ωB97X-D3(BJ) run on exchange reaction RuHF4(g) + AlH3(g) → RuH2F3(g) + AlH2F(g) finished: d(Ru-F) for the reacting bond of reactant 1 = 1.83 Å, Ru–F Mayer bond order in the first reactant (reacting bond) = 0.88, Hirshfeld charge q_Ru in reactant 1 = 0.88 e, d(Al–H) of the reacting bond in the second reactant = 1.59 Å, Mayer bond index for the Al-H bond that reacts in the second reactant = 0.95, Hirshfeld charge on Al in the second reactant = 0.49 e
ωB97X-D3(BJ) run on gas-phase conversion of RuH2(O)F2 to RuH3(O)F via protonolysis by H2 with release of HF (remark: a species has a lower, rearranged form) finished: d(Ru-F) for the reacting bond of reactant 1 = 1.87 Å, Ru–F Mayer bond order in the first reactant (reacting bond) = 0.75, Hirshfeld charge q_Ru in reactant 1 = 0.75 e
ωB97X-D3(BJ) run on exchange reaction RuHF4(g) + BH3(g) → RuH2F3(g) + BH2F(g) finished: d(Ru-F) for the reacting bond of reactant 1 = 1.83 Å, Ru–F Mayer bond order in the first reactant (reacting bond) = 0.88, Hirshfeld charge q_Ru in reactant 1 = 0.88 e, d(B–H) of the reacting bond in the second reactant = 1.20 Å, Mayer bond index for the B-H bond that reacts in the second reactant = 0.98, Hirshfeld charge on B in the second reactant = 0.18 e
ωB97X-D3(BJ) run on protonolysis reaction RuF5 + HN(CH3)2 → Ru(N(CH3)2)F4 + HF in the gas phase finished: d(Ru-F) for the reacting bond of reactant 1 = 1.83 Å, Ru–F Mayer bond order in the first reactant (reacting bond) = 0.89, Hirshfeld charge q_Ru in reactant 1 = 1.02 e, d(H–N) of the reacting bond in the second reactant = 1.01 Å, Mayer bond index for the H-N bond that reacts in the second reactant = 0.98